- wurtzite aluminum nitride (P63mc), C on the N site complexed with H in an interstitial position, charge +1, spin 1/2, about Cs symmetry, nucleus: N with 4 Al at 1.87 to 1.90 Å, 3.03 Å from the atom with the most spin, mean of 2 alike: r2SCAN on HSE06 geometries ¹⁴N NQCC 0.25 MHz, ∫(ρ↑ − ρ↓) dV over the atom's Voronoi cell 0.056 electrons
- a 2-atom Au cluster on Co(0001), unreacted with the surface: RPBE (remark: the same calculation in r2SCAN+rVV10 missed its lab check) energy of the heaped or upright form less the flat-lying form 1.10 eV
- an adlayer of CH3 on Rh(211), 1.07 nm² cell: rev-vdW-DF2 (remark: the surface itself rearranges; at best metastable in rev-vdW-DF2) WF at 14.1 per nm² 4.75 eV, Bader net charge per adsorbed species (mean) at 14.1/nm² -0.15 e
- the gas-phase reaction SiH3(GeH3) → SiH2 + GeH4: ωB97M-V magnitude of the imaginary vibrational frequency at the first-order saddle point 400 cm^-1, length of the Si-H bond being cleaved at the first-order saddle point 1.659 angstrom, length of the Si-Ge bond being cleaved at the first-order saddle point 2.496 angstrom, d(Ge-H) of the forming bond in the transition state 1.784 angstrom
- α-quartz silicon dioxide, Ga on the Si site complexed with N on the O site, spin-1 center in the 0 charge state, symmetry close to C1: r2SCAN on HSE06 geometries total net spin on gallium atoms -0.01 electrons, total net spin on nitrogen atoms 1.78 electrons, total net spin on oxygen atoms 0.22 electrons, total net spin on silicon atoms 0.01 electrons
- wurtzite GaN with 33.3% Lu on the cation sublattice, fully relaxed, single Ga32Lu16N48 SQS: PBEsol (remark: the same calculation in HSE06 missed its lab check) theoretical energy band gap (counting any defect levels) 1.99 eV
- ferroelectric orthorhombic (Pca2_1) Hf0.5Zr0.5O2(001) sandwiched between TaN(110) electrodes under short-circuit conditions, ordered alloy, 8 cation layers thick, TaN (NaCl structure) strained to the film's in-plane lattice, single-domain state, abrupt interfaces, polarization zero at cubic fluorite: r2SCAN+rVV10 (remark: not checked against measurements) out-of-plane polarisation at the film centre normalised to the bulk value 86 %
- O* on Ru(0001) at an acac* precoverage of 1.9 nm⁻², 1.59 nm² cell, acac: acetylacetonate: r2SCAN+rVV10//rev-vdW-DF2 (remark: the same calculation in rev-vdW-DF2 missed its lab check on clean surfaces) formation energy w.r.t. H2O(g) + H2(g) -0.52 eV
- elementary step CHCO* + * → CH* + CO* on Mo(111): RPBE//rev-vdW-DF2 activation energy (Ea) relative to the adsorbed reactant state 0.48 eV
- amorphous InGaZnO_x (In/Ga/Zn molar ratio 2/1/3), Zn atom (bonded to 3 O and 1 H; to 4 O without the defect; 1.74 Å from the defect) at an O vacancy holding two H (charge 0; as two H on metals; the missing O was bonded to 1 In, 1 Ga and 2 Zn; nearest metals Ga at 1.9 Å, Zn at 2.1 Å, Zn at 2.1 Å, In at 2.4 Å and Zn at 3.3 Å): r²SCAN (remark: such values missed their lab check; a learned potential made the glass) C_Q(⁶⁷Zn) 20.9 MHz, quadrupolar asymmetry parameter ηQ 0.41
- reaction Rh(acac)3(g) + AlH3(N(CH3)3)(g) → RhAl(s) + N(CH3)3(g) + 3 CH2CCHCCH(g) + 6 H2O(g), acac: acetylacetonate: ωB97M-V with measured sublimation enthalpies and rev-vdW-DF2's formation energy of the solid (remark: this method missed its lab check) enthalpy change of the reaction at 298 K 7.88 eV
- gas-phase reaction NiCl2(NMe3) → NiCl2 + NMe3: r2SCAN-D4//PBE0-D3(BJ) (remark: this method missed its lab check) BDE_298 131.8 kJ mol⁻¹
- gas-phase dissociative ionization e⁻ + WO2Me2 → W(O)Me2 + O⁺ + 2 e⁻: B2GP-PLYP-D3(BJ)//ωB97X-D3(BJ) (remark: not checked against measurements; a ground state's spin is unsure) 0 K thermochemical limit for the reaction 21.58 eV
- neutral As atom interacting with a neutral Rh atom in vacuum, zero of energy at infinitely separated atoms, lowest electronic state obtained: scalar-relativistic PBE0 (remark: not checked against measurements) interaction potential at an internuclear distance of 0.3 Å 9231.5 eV, interaction potential at an internuclear distance of 0.35 Å 6155.8 eV, interaction potential at an internuclear distance of 0.4 Å 4299.4 eV, interaction potential at an internuclear distance of 0.45 Å 3110.7 eV, interaction potential at an internuclear distance of 0.5 Å 2218.7 eV, interaction potential at an internuclear distance of 0.6 Å 1179.7 eV
- MoSi2 (I4/mmm), free-standing 0.78 nm thick (001) film, 6 atomic layers, both faces Si-terminated and cut 1.29 Å above the next Mo layer, with 9.7 F atoms/nm² adsorbed in an ordered layer on the top face, 300 K, current along [010]: r²SCAN (remark: not checked against measurements; for the clean film: very sensitive to the Fermi level) ballistic conductance relative to the clean film along the same crystal direction 1.58
- Si (Fd-3m), interstitial Au at the extrinsic stacking fault on (111), charge +1: r2SCAN (VASP) (remark: not checked against measurements) minimum segregation energy over sites in or beside the fault (negative for attraction) -0.153 eV
- HfO2/SiO2 on Si(001), Si atom (bonded to 4 O at 1.60 to 1.64 Å; 2.9 Å into the amorphous SiO2 from the Si/SiO2 interface at the channel's upper face) in a stack: HSE06 ΔSCF (remark: atoms' shifts narrowly missed their lab check; one small model of the interface; the frozen core made Si's shifts 12% too large in test molecules; includes this model's interface dipole) Si 2p binding energy shift relative to the average inside the Si layer 3.98 eV
- amorphous Al2O3 bearing 7.2 fluorine atoms per square nanometer, reaction F* + SiMe3(NMe2) → NMe2* + SiMe3F (SiMe3(NMe2) = (dimethylamino)trimethylsilane), 1.11 nm² of surface per supercell: rev-vdW-DF2//r2SCAN+rVV10 (remark: r2SCAN+rVV10 missed its lab check on barriers; one patch of a glass that a learned potential made; other bonds change too; the slab has a lower form) activation barrier from the adsorbed state 1.80 eV, ETS relative to the separated reactants 0.03 eV
- Si–Si bond rupture in aqueous medium with OH⁻ as the etching species (silicon represented by the cluster SiH2F–SiH3), associative pathway, 3 additional explicit waters, etchant concentration 1 mol/L: ωB97M-V/SMD//B3LYP-D4 (remark: this method missed its lab check) electronic energy of the pre-reaction complex with respect to the separated reactants -21.8 kJ mol⁻¹, ΔE_elec of the first intermediate (adduct) vs. separated reactants -93.6 kJ mol⁻¹, TS2 electronic energy referenced to the free reactants (Si-Si bond-breaking step) -65.5 kJ mol⁻¹, electronic energy of the second intermediate (bond cleaved, new group on the central atom) relative to the separated reactants -68.4 kJ mol⁻¹, electronic energy change from the separated reactants to transition state 3 (hydrogen transfer) -64.7 kJ mol⁻¹, E_elec(PC) rel. to isolated reactants -181.6 kJ mol⁻¹
- amorphous form of InGaZnO4, O atom (neighbours Zn at 1.93 Å (which has 4 O), Ga at 1.95 Å (4 O), Zn at 2.11 Å (5 O), In at 2.22 Å (6 O); 3.79 Å from the defect) at interstitial H (charge -1; as H on metal; nearest metals Ga at 1.9 Å, In at 1.9 Å, Ga at 3.2 Å, Ga at 3.2 Å and Ga at 3.4 Å): r²SCAN (remark: such values missed their lab check; a learned potential made the glass; usually not the lowest form at this charge; includes a lasting rearrangement of the glass) oxygen-17 quadrupolar coupling C_Q 1.82 MHz, quadrupolar asymmetry parameter ηQ 0.71
- monoclinic ZrO2 (P21/c), Si on Zr's site: r²SCAN (remark: this charge state isn't settled) nearest-neighbour Si–O distance, charge state +4 1.68 angstrom, silicon displacement from the lattice site in the +4 charge state 0.56 angstrom, nearest-neighbour Si–O distance, charge state +3 1.71 angstrom, silicon displacement from the lattice site in the +3 charge state 0.45 angstrom, nearest-neighbour Si–O distance, charge state +2 1.66 angstrom, silicon displacement from the lattice site in the +2 charge state 0.22 angstrom
- w-Al0.67Sc0.33N with Be at 18.8% of the metal sites and charge-balancing vacancies at 6.25% of the N sites, unstressed single-domain crystal, disorder represented by a single Al23Sc16Be9N45 quasirandom cell: r2SCAN+rVV10 (remark: not checked against measurements) stiffness coefficient C11 253 GPa, stiffness coefficient C12 139 GPa, stiffness coefficient C13 118 GPa, stiffness coefficient C33 172 GPa, stiffness coefficient C44 99 GPa
- amorphous InGaZnO_x (In/Ga/Zn molar ratio 1/3/6), Zn atom (bonded to 4 O at 1.97 to 2.04 Å), quenched structure 3, no defects: LAK on r2SCAN geometries (remark: such values missed their lab check; a learned potential made the glass) C_Q(⁶⁷Zn) 18.6 MHz
- vacancy-compensated La-doped Pca2₁ ZrO2, La on 6.25% of cation sites and vacancies on 1.56% of O sites, ε_biax = +1%, (111) film, one Zr30La2O63 SQS, monodomain, axes: 1 long, 3 along P (P = 0 in fluorite): r2SCAN+rVV10 (remark: not checked against measurements) stiffness coefficient C44 78 GPa, stiffness coefficient C55 69 GPa, stiffness coefficient C66 99 GPa